Simulation summary

Compound; Case; Method; Remark; Pressure derivative of the migration barrier, dE_m/dP [Å3]
GaN (gallium mononitride); Ni interstitial migration, path: the lowest for long-range travel within one plane, charge +2; DFT-PBEsol; "a rival form or path lies close; not checked against measurements"; 7.1